Calculated properties

1. L12 CrPt3 in Pm-3m, Pd substituting for Cr, 25% Pd: LDA electronic DOS in a window of about ±0.4 eV centered on the Fermi energy 1.263 states/eV per atom, spin polarization P close to the Fermi level 40.17 %, cell spin magnetic moment 6.23 μ_B, max. atomic spin moment ms 2.360 μ_B
2. Ba3 Pt1 Sr1 in #166, Ca on the Sr site, 1 in 7: HSE06 electronic DOS in a window of about ±0.4 eV centered on the Fermi energy 0.637 states/eV per atom
3. Lu4CO3 in Pm-3m: WC electronic DOS in a window of about ±0.4 eV centered on the Fermi energy 0.264 states/eV per atom
4. Ga2 In1 N3 Ti9 in #164: r2SCAN electronic DOS in a window of about ±0.4 eV centered on the Fermi energy 1.059 states/eV per atom
5. C4 Mo1 Si1 Ti2 in #156: LDA electronic DOS in a window of about ±0.4 eV centered on the Fermi energy 0.399 states/eV per atom
6. Ge4 Hf1 La2 Pt3 in #115, Al on the Pt site (4-fold site), 8.33% Al: HISS electronic DOS in a window of about ±0.4 eV centered on the Fermi energy 0.224 states/eV per atom
7. S8 Ta1 V1 W2 in #156, neutral interstitial vanadium, 36-atom cell: LDA electronic DOS in a window of about ±0.4 eV centered on the Fermi energy 0.514 states/eV per atom, spin polarization P close to the Fermi level 10.83 %, cell spin magnetic moment 4.501 μ_B, max. atomic spin moment ms 2.417 μ_B
8. Co1 Hf1 Sn1 in #190: r2SCAN electronic DOS in a window of about ±0.4 eV centered on the Fermi energy 0.396 states/eV per atom